First-principles data

LaCuOS (#129) was studied in r²SCAN + spin-orbit coupling, where its intrinsic conductivity normalised by the relaxation time τ at 900 K equals 5.5e-05 ×10¹⁸ per Ω m s.
Ba3TeS2 (#164) was studied in HSE06 + spin-orbit coupling, where its intrinsic conductivity normalised by the relaxation time τ at 900 K equals 2.5e-05 ×10¹⁸ per Ω m s.